First-principles data

SiZr3O8 (P-4m2)
functional: HSE06 hybrid DFT
calculated electronic band gap: 3.2 eV

InGa6P3As4 (R3m)
functional: PET-OMAD-S+D3(BJ) (machine-learned potential)
ΔE_f: -0.3 eV/atom

MgBeZn2S4 (I-42m)
functional: GGA-PBEsol
C13: 62.89 GPa
C33: 95.51 GPa
C44: 47.10 GPa
polycrystalline Poisson's ratio ν (Hill average): 0.309
isotropic aggregate V_P: 6.105 km s⁻¹
speed of sound (shear waves, polycrystal): 3.210 km s⁻¹

Mo3P2 (P4/mbm)
functional: PET-OMat-S (machine-learned potential)
remark: without LO-TO splitting
ω_max(Γ): 395 cm⁻¹